| Crystal | Space group | Functional | Modulus of rigidity (G) [GPa] | E [GPa] |
|---|---|---|---|---|
| RbSn3As3 | Cmc2_1, orthorhombic | r2SCAN meta-GGA | 12 | 30 |
| Lu2PaS4 | P2/m | r2SCAN meta-GGA | 48 | 117 |